Simulation summary

Formula & Symmetry & System & Method & E$_{surf}$ [J/m²] \\
\hline
CaAg$_2$S$_2$(10$\bar{1}$1) & P$\bar{3}$m1, No. 164 & - & r²SCAN & 0.4 \\
LaPdSb & P63/mmc & (11-24) surface & r²SCAN & 0.9 \\
Mo$_2$Ni$_6$P$_3$(150) & Pmmn, No. 59 & spin polarization neglected & r²SCAN & 2.0 \\
BaMo$_3$Te$_3$(10$\bar{1}$0) & P6$_3$/m, No. 176 & - & r2SCAN+rVV10 & 0.5 \\